DFT results

- SrC₂O₂N₂(11-20) surface in R3c, rhombohedral, O termination above O and Sr: r2SCAN displacement of surface oxygen atoms away from the middle of the slab -0.08 Å
- Mg4NiO5 in C2/m, (31-2) surface, ending in Mg4NiO5 over Mg4NiO5: r²SCAN+U displacement of surface magnesium atoms away from the middle of the slab -0.02 Å, displacement of surface oxygen atoms away from the middle of the slab 0.02 Å, displacement of surface nickel atoms away from the middle of the slab -0.04 Å
- C49 HfSi2 in Cmcm, (001) surface, ending in HfSi2 over HfSi2: r2SCAN displacement of surface hafnium atoms away from the middle of the slab -0.10 Å
- Ca₄Al₂Si₂O₁₁(100) surface in C2, monoclinic, half a plane of O termination above Ca: r2SCAN displacement of surface oxygen atoms away from the middle of the slab -0.26 Å
- K6MgO4 in P63mc, (21-30) surface, ending in K over K (out of KMgO), K, half a plane of O, half a plane of O, 2 K, half a plane of O, MgO (out of KMgO) and K: r2SCAN (remark: The ionisation energy lies outside the usual range, so it may be wrong) displacement of surface potassium atoms away from the middle of the slab -0.10 Å
- CeYb₃S₆(100) surface in P2₁/m, monoclinic, S termination above Yb: r²SCAN+rVV10 displacement of surface sulfur atoms away from the middle of the slab 0.15 Å
- GeTaS3 in Pnma, (100) surface, ending in Ge over S: r²SCAN+rVV10 displacement of surface germanium atoms away from the middle of the slab 0.04 Å
- YMnSe₃(100) surface in Pnma, orthorhombic, Se termination above Y: r2SCAN displacement of surface selenium atoms away from the middle of the slab 0.14 Å